| Crystal | Symmetry | Case | Functional | Remark | Result |
|---|---|---|---|---|---|
| tetragonal NbPd3Zn2 | P4/mmm, #123 | - | BEEF-vdW | - | electronic density of states near the Fermi level (within about 0.2 eV) 0.422 states/eV per atom |
| trigonal Co5Si | P-3m1, #164 | - | PBEsol | - | electronic density of states near the Fermi level (within about 0.2 eV) 1.355 states/eV per atom; spin polarisation near the Fermi level -64.93 %; largest atomic spin magnetic moment 1.590 Bohr magnetons |
| monoclinic ScHfZr2N4 | P2/m, #10 | - | LDA | - | electronic density of states near the Fermi level (within about 0.2 eV) 0.273 states/eV per atom |
| trigonal NbTiMoS6 | P3m1, #156 | (0001) in-plane biaxial strain of -1% | rVV10 | doubtful: the average over energy may be far from the value at the Fermi level itself, and can even change the other way | electronic density of states near the Fermi level (within about 0.2 eV) 0.477 states/eV per atom |
| HfNb2Cr2N5 | Imm2 | - | r2SCAN | - | electronic density of states near the Fermi level (within about 0.2 eV) 0.445 states/eV per atom; spin polarisation near the Fermi level 6.29 %; largest atomic spin magnetic moment 2.845 Bohr magnetons |
| orthorhombic Hf3InO | Cmcm, #63 | - | r2SCAN | - | electronic density of states near the Fermi level (within about 0.2 eV) 0.425 states/eV per atom |
| tetragonal HfZrSi2 | P4/mmm, #123 | [100] axis strained uniaxially by +3% | WC | - | electronic density of states near the Fermi level (within about 0.2 eV) 0.245 states/eV per atom; average Fermi velocity 3.887 10⁵ m/s |
| MnPt7 | Cmmm | +0.75% biaxial strain in the (001) plane | mBEEF | - | electronic density of states near the Fermi level (within about 0.2 eV) 1.023 states/eV per atom; spin polarisation near the Fermi level 12.52 %; largest atomic spin magnetic moment 4.100 Bohr magnetons |
| tetragonal ScNb4Fe5 | P4/mmm, #123 | [100] axis strained uniaxially by +1.2% | PBEsol | - | electronic density of states near the Fermi level (within about 0.2 eV) 0.829 states/eV per atom; spin polarisation near the Fermi level 62.76 %; largest atomic spin magnetic moment 1.169 Bohr magnetons; energy difference ΔE with respect to the unstrained lattice 1.020 meV per atom; uniaxial tensile stress (negative in compression) 2.354 GPa |
| tetragonal Ta5Nb3 | P4/mmm, #123 | (001) in-plane biaxial strain of -0.75% | PBEsol | - | electronic density of states near the Fermi level (within about 0.2 eV) 1.413 states/eV per atom; ⟨σ∥⟩ (tension positive) -1.734 GPa |
| SnSbSe2 | P21/m | -1.5% biaxial strain in the (001) plane | LDA | - | electronic density of states near the Fermi level (within about 0.2 eV) 0.186 states/eV per atom |
| tetragonal Ni2AuIn | P4/mmm, #123 | (100) in-plane biaxial strain of +0.75% | LAK | - | electronic density of states near the Fermi level (within about 0.2 eV) 0.304 states/eV per atom; average Fermi velocity 3.970 10⁵ m/s |